| formula | system | functional | remark | shortest F_ads–W_surf bond distance [angstrom] |
|---|---|---|---|---|
| atomic F adsorbed on bare tetragonal W2N(001), of the β-Mo2N type | coverage 0.68 per nm² | vdW-DF2 | may include a relaxation of the slab itself; the clean slab may have lower forms; the surface is metastable, as it has a lower form; a bond of the surface opens | 1.98 |